DFT results

ωB97M-V//ωB97X-D3(BJ) run on gaseous Co(SiHCl2)Cl (remark: a ground state's spin is unsure) finished: ΔE(doublet − quartet) = 20.5 kJ/mol